DFT results

| crystal | case | theory | remark | most stable defect charge state with the Fermi energy at the valence-band maximum of Si0.5Ge0.5 [e] | stable charge state for the Fermi level at the Si0.5Ge0.5 conduction band minimum [e] |
|---|---|---|---|---|---|
| interstitial H near the interface of SiO2 on Si0.5Ge0.5(001) strained to Si | 1.1 Å into the amorphous SiO2 from interface 2, bonded to 1 O at charge +1, bonded to 1 Si at charge -1 | TASK | one site in one model; shallow levels aren't counted; its rebonding leaves an atom further out short of a bond | 0.00 | -1 |
| a Si vacancy near the interface of pseudomorphic Si0.5Ge0.5 on Si(001) | 7.5 Å into the Si from interface 1, at a site bonded to 4 Si | HISS | one site in one model; shallow levels aren't counted | 0.00 | -2 |